Crystal, Case, Method, Remark, Result
a-WO3 with 4.1 OH/nm² (W native oxide model), "reaction [C2H3O2]* + Hf(NMe2)4 → NMe2* + [C2H3O2]Hf(NMe2)3 (Hf(NMe2)4 = tetrakis(dimethylamido)hafnium) at a full inhibitor layer of acetic acid (bound by AcOH + OH* → C2H3O2* + H2O; 3.4 per nm²), 1.46 nm² supercell", rev-vdW-DF2//r2SCAN+rVV10, "not checked against measurements; from a constrained structure, not a true saddle; may be too low, as electrons probably enter the slab's coarsely sampled conduction band; one patch of a glass that a learned potential made", transition-state energy relative to the separated reactants 0.48 eV; activation energy from the adsorbed state 1.86 eV
a-SiO2 (4.1 OH/nm²), "reaction O-H* + HfCp(NMe2)3 → O-Hf(C5H5)(NMe2)2* + HNMe2 (HfCp(NMe2)3 = (cyclopentadienyl)tris(dimethylamido)hafnium) at a full inhibitor layer of butyl(dimethylamino)dimethylsilane (bound by SiMe2(nBu)(NMe2) + H* → SiC6H15* + C2H7N; 2.1 per nm²), 1.45 nm² supercell", ωB97M-V//r2SCAN+rVV10, not checked against measurements; an unconfirmed saddle; one patch of a glass that a learned potential made; the slab has a lower form, "transition-state energy relative to the separated reactants 0.05 eV; activation energy from the adsorbed state 0.97 eV; transition-state destabilization by the inhibitor (positive if raised), inhibited minus uninhibited surface at their respective best sites 1.76 eV"
"Ru (0001), bare", "reaction Ru(dmpd)2 → C14H21Ru* + H* (by C-H scission; Ru(dmpd)2 = bis(2,4-dimethylpentadienyl)ruthenium) at a full inhibitor layer of butanethiol (bound by BuSH → C4H9S* + ½ H2; 5.7 per nm²), less one molecule per cell,, 1.57 nm² supercell", rev-vdW-DF2//r2SCAN+rVV10, not checked against measurements; an unconfirmed saddle, "transition-state energy relative to the separated reactants 2.75 eV; activation energy from the adsorbed state 3.32 eV; transition-state destabilization by the inhibitor (positive if raised), inhibited minus uninhibited surface at their respective best sites 5.70 eV"
a-Al2O3 (7.2 OH/nm²), "reaction [CH3O3S]* + MoCl5 → Cl* + [CH3O3S]MoCl4 at a full inhibitor layer of methanesulfonic acid (bound by MeSO3H + OH* → CH3SO3* + H2O; 3.6 per nm²), less one molecule per cell,, 1.11 nm² supercell", HSE06-D3(BJ)//r2SCAN+rVV10, "not checked against measurements; from a constrained structure, not a true saddle; one patch of a glass that a learned potential made; the slab has a lower form", transition-state energy relative to the separated reactants -0.22 eV; activation energy from the adsorbed state 0.92 eV
bare W(110), "reaction Hf(NMe2)4 → C8H23HfN4* + H* (by C-H scission; Hf(NMe2)4 = tetrakis(dimethylamido)hafnium) at a full inhibitor layer of hexanethiol (bound by HexSH → C6H13S* + ½ H2; 6.1 per nm²), 1.48 nm² cell", r2SCAN+rVV10, "not checked against measurements; from a constrained structure, not a true saddle; the inhibitors move aside, over an unknown barrier", "transition-state energy relative to the separated reactants 9.74 eV; activation energy from the adsorbed state 10.18 eV; transition-state destabilization by the inhibitor (positive if raised), inhibited minus uninhibited surface at their respective best sites 13.36 eV"
"boron-doped amorphous silica (4 B per 15 Si, Si30B8O72 supercell)", "reaction Si-O + HF → Si-F + H-O of one molecule with one Si-O bond, local geometry of one site picked for a low-energy final state: 1.63 Å bond from the attacked Si (4 O ligands) to the leaving O (bound to 1 B and 1 Si, 137° apart)", rev-vdW-DF2 on r2SCAN+rVV10 geometries, "barely checked against measurements; the glass is a bond-switching model; probably about 0.2 eV too low, to judge by coupled cluster on molecules", transition-state energy relative to the gas-phase molecule and pristine glass 0.63 eV; reaction barrier measured from the molecule's most stable state beside the bond 0.81 eV
a-HfO2 (6.7 OH/nm²), "reaction Hf(NEtMe)4 → HfC12H32N4(H)* (in which the surface's O-H bond parts, with what it took from the surface in brackets; Hf(NEtMe)4 = tetrakis(ethylmethylamido)hafnium) at a full inhibitor layer of (dimethylamino)trimethylsilane (bound by SiMe3(NMe2) + H* → SiC3H9* + C2H7N; 2.5 per nm²), less one molecule per cell,, 1.19 nm² supercell", rev-vdW-DF2//r2SCAN+rVV10, not checked against measurements; one patch of a glass that a learned potential made, "transition-state energy relative to the separated reactants -0.28 eV; transition-state destabilization by the inhibitor (positive if raised), inhibited minus uninhibited surface at their respective best sites 0.95 eV"
amorphous Si3N4 with 4.3 NH2 and 4.3 NH per nm², "reaction N-H* + MoCl5 → N-MoCl4* + HCl at a full inhibitor layer of benzenethiol (bound by PhSH + NH2* → C6H5S* + NH3; 3.4 per nm²), 1.16 nm² cell", r2SCAN+rVV10, not checked against measurements; its edge-sharing tetrahedra may be unusually reactive; one patch of a glass that a learned potential made; the slab has a lower form, "transition-state energy relative to the separated reactants 2.07 eV; activation energy from the adsorbed state 2.66 eV; transition-state destabilization by the inhibitor (positive if raised), inhibited minus uninhibited surface at their respective best sites 3.06 eV; energy of the adsorbed products relative to the separated reactants 1.81 eV; reaction energy to the fully separated products, referenced to the separated reactants 1.35 eV"
amorphous MgSiO3, "reaction Si-O + HF → Si-F + H-O of one molecule with one Si-O bond, at one 1.62 Å bond picked as typical, with the attacked Si bonded to 4 O, and the leaving O to 1 Si and 2 Mg at angles of 98° and 130° to the bond", PBE0-D3(BJ) on r2SCAN+rVV10 geometries, "barely checked against measurements; a learned potential made the glass; other bonds change too; probably about 0.2 eV too low, to judge by coupled cluster on molecules; the search is unsure in glasses with a metal; the highest of 2 saddles", transition-state energy relative to the gas-phase molecule and pristine glass 1.49 eV
"Cu (111), bare", "reaction Ru(EtCp)2 → Ru(EtCp)* + EtCp* (Ru(EtCp)2 = bis(ethylcyclopentadienyl)ruthenium) at a full inhibitor layer of 1-octanethiol (bound by OctSH → C8H17S* + ½ H2; 6.1 per nm²), 1.48 nm² supercell", optB88-vdW//r2SCAN+rVV10, "not checked against measurements; from a constrained structure, not a true saddle; the inhibitors move aside, over an unknown barrier", "transition-state energy relative to the separated reactants 12.39 eV; activation energy from the adsorbed state 13.05 eV; transition-state destabilization by the inhibitor (positive if raised), inhibited minus uninhibited surface at their respective best sites 12.62 eV"
bare TiN(100), "reaction RuO4 → RuO3* + O* at a full inhibitor layer of pyridine (bound by pyridine → C5H4N* + ½ H2; 4.5 per nm²), less one molecule per cell,, 1.78 nm² cell", rev-vdW-DF2//r2SCAN+rVV10, not checked against measurements; its electronic state is in doubt, "transition-state energy relative to the separated reactants -4.20 eV; activation energy from the adsorbed state 0.40 eV; transition-state destabilization by the inhibitor (positive if raised), inhibited minus uninhibited surface at their respective best sites 1.41 eV; energy of the adsorbed products relative to the separated reactants -4.45 eV"
"Cu2O(100) surface bearing 5.6 bridging OH groups per nm², representing the native oxide of copper", "reaction O-H* + Ru(EtCp)(dmpd) → O-Ru(dmpd)* + EtCpH (Ru(EtCp)(dmpd) = (2,4-dimethylpentadienyl)(ethylcyclopentadienyl)ruthenium), 1.43 nm² supercell", HSE06-D3(BJ)//r2SCAN+rVV10, r2SCAN+rVV10 missed its lab check on barriers; a higher saddle may lie on the way, transition-state energy relative to the separated reactants 0.87 eV